First-principles data

Within r2SCAN, monoclinic Ga3PdZr2 [Cm, No. 8] is found to have a plasma frequency of 3.39 eV, a rms Fermi velocity of 4.30 ×10⁵ m/s, a resistivity times mean free path of 18.9 ×10⁻¹⁶ Ω m², a lowest plasma frequency of 3.07 eV, a highest plasma frequency of 3.93 eV and a resistivity times mean free path along best axis of 14.5 ×10⁻¹⁶ Ω m². tetragonal AsLa5Sn2 [I4/mcm, No. 140] was studied in r2SCAN, where its plasma frequency equals 1.76 eV, its rms Fermi velocity equals 2.13 ×10⁵ m/s, its resistivity times mean free path equals 37.0 ×10⁻¹⁶ Ω m², its lowest plasma frequency equals 1.70 eV, its highest plasma frequency equals 1.78 eV and its resistivity times mean free path along best axis equals 35.2 ×10⁻¹⁶ Ω m². orthorhombic Mn3SiV2 [Cmmm, No. 65] was studied in r2SCAN, where its plasma frequency equals 3.29 eV, its rms Fermi velocity equals 4.05 ×10⁵ m/s, its resistivity times mean free path equals 20.2 ×10⁻¹⁶ Ω m², its lowest plasma frequency equals 2.63 eV, its highest plasma frequency equals 4.21 eV and its resistivity times mean free path along best axis equals 14.0 ×10⁻¹⁶ Ω m². Within r2SCAN, tetragonal In2La9Mg [P4/mmm, No. 123] is found to have a plasma frequency of 2.95 eV, a rms Fermi velocity of 3.28 ×10⁵ m/s, a resistivity times mean free path of 20.3 ×10⁻¹⁶ Ω m², a lowest plasma frequency of 2.75 eV, a highest plasma frequency of 3.05 eV and a resistivity times mean free path along best axis of 19.0 ×10⁻¹⁶ Ω m².